First-principles data

According to PBEsol on HSE06 geometries, H at an interstitial site (Hᵢ) in 3C-carborundum (3C polytype, charge 0, spin 1/2, about Cs symmetry, nucleus: C with 1 H at 1.08 Å and 3 Si at 1.87 Å, 2.74 Å from the atom with the most spin) (remark: this charge is never the stable one; the cell is far too small for this state) has an isotropic ¹³C hyperfine coupling a of 36.0 MHz, an axial ¹³C hyperfine coupling b (A∥ = a + 2b) of 0.81 MHz and a net spin on the atom (in its Voronoi cell) of 0.010 electrons.